| crystal | symmetry | system | method | remark | result |
|---|---|---|---|---|---|
| wurtzite GaSb | P63mc, No. 186 | - | DFT-PBEsol | - | computed gap between filled and empty levels 0.000 eV |
| ordered MgS0.75Se0.125Te0.125 | Cm, No. 8 | Al-for-Mg substitution (Al_Mg) (site 6 of 8), doped with 6.25% aluminum | DFT-PBEsol | - | lattice constant a 27.32 Å; lattice constant b 4.113 Å; lattice constant c 7.107 Å; mean distance from the doped site to its 4 nearest neighbours 2.340 Å; change in volume per atom -0.180 % |
| SbVC2 | R3m, No. 160 | two-dimensional crystal, 2 monolayers | PBE+D3(BJ) | doubtful | ionization energy 5.67 eV |
| Sb2SeTe2 | R3m | neutral Se vacancy, 35-atom cell, from the pure elements | PBE+D3(BJ) | - | formation energy 1.72 eV |